DFT results

r2SCAN meta-GGA run on Zr₄SnB₂N₂ in P3m1, no. 156 finished: calculated energy band gap = 0.0 eV
HSE06 hybrid DFT run on HfRuTe₄ in Pnma, no. 62 finished: calculated energy band gap = 0.1 eV
an optimally tuned hybrid with spin-orbit coupling run on silicon(IV) selenide (SiSe₂) in P2₁/c, no. 14 finished: calculated energy band gap = 4.0 eV; vs lab value: SiSe2 (phase not stated): band gap = 2.4 eV
HSE06 hybrid DFT run on Li₂TaVO₆ in R3, no. 146 finished: calculated energy band gap = 3.9 eV
an optimally tuned hybrid with spin-orbit coupling run on InAl3S4 in P63/mmc finished: calculated energy band gap = 2.7 eV
r²SCANh run on V₂Si₄O₁₃ in C2, no. 5 finished: calculated energy band gap = 3.9 eV
HSE06 hybrid DFT run on ordered Ga₀.₅Al₀.₅As in P4₁2₁2, no. 92 finished: calculated energy band gap = 1.7 eV
HSE06 hybrid DFT run on InTi8Sn7F48 in Cmmm finished: calculated energy band gap = 2.0 eV